{"formula": "bare Rh(111)", "case": "surface Rh atom (bonded to H and 9 Rh, and to P of the adsorbate; 0.1 Å above the adsorbate-free surface's top heavy atom; one of 2 alike) beside reacted PH3 (split into HP (on Rh) and 2 × H (on Rh)), coverage 1.01 per nm²", "xc": "RPBE ΔSCF on r2SCAN+rVV10 geometries", "remark": "its lab check passed, but had no case like this; other products may be lower", "Rh 3d5/2 core-level binding energy relative to EF (calibrated against one experimental peak) [eV]": 307.15, "Rh 3d5/2 core-level shift with respect to the substrate line [eV]": -0.07}